Computed values

When the Σ11 (332)[1-10] symmetric tilt grain boundary in rock-salt HfN is calculated with r2SCAN + Landauer transport (remark: this method missed its lab check on pure metals' clean boundaries; may depend on the cell's size; may not be converged), the area-specific resistance is 1.87 fΩ m², the mean electron reflection probability is 68.8 % and the Landauer–Büttiker conductance per unit area is 0.3681 ×10¹⁵ S/m².
When the reaction SiH3CH3* → CH3* + SiH3* on Ni-terminated δ-Ni2Si(100) (axes b < a < c) precovered with 2.9 PF3 per nm² (1.05 nm² cell) is calculated with harmonic transition-state theory on rev-vdW-DF2 (remark: this method missed its lab check on clean surfaces' barriers; it may split as it lands; the barrier may be too high, as the path starts above the reactants' lowest state; the layer rearranges into a higher form than its reference, and a lower one may exist), the decadic logarithm of the forward rate coefficient in s⁻¹ at 200 °C is -1.2, the decadic logarithm of the forward rate coefficient in s⁻¹ at 300 °C is 1.2 and the decadic logarithm of the forward rate coefficient in s⁻¹ at 400 °C is 2.9.